HfFe4Co in F-43m by LDA => ΔEf -0.17 eV atom⁻¹
Ga₂AsPO₆ in R3m, No. 160 by vdW-DF2 (remark: doubtful: it includes the strain energy of another functional's geometry) => ΔEf -1.41 eV atom⁻¹
L12 TiPd3 in Pm-3m, -2.4% biaxial strain in the (111) plane by r2SCAN => softest optical mode frequency at q = 0 (negative if unstable) 136.3 cm-1
NbCr₃CN₃ in P3m1, No. 156 by TPSS => density of states within about 0.2 eV of the Fermi energy 0.431 states/eV per atom
VCoSi in F4̄3m, No. 216 by LDA => mh* (harmonic average over directions) 0.644 m₀
D019 Ti3In in P63/mmc, +1% biaxial strain in the (0001) plane by PET-OMat-S (machine-learned potential) => E_strained − E_unstrained 1.997 meV/atom, average of the two in-plane principal stresses (tension taken as positive) 1.722 GPa
ordered CoGa₀.₇₅Al₀.₂₅ in R3̄m, No. 166, at a pressure of 3 GPa by r2SCAN => volumetric strain -1.427 %
C₅H₈F₄N₂O in C2/c, No. 15, at a pressure of 2 GPa by HSE06+BSE => binding energy of the lowest Q = 0 exciton 2.919 eV, spectral position of the lowest-energy bright exciton 3.521 eV, BSE refractive index at 589 nm 1.661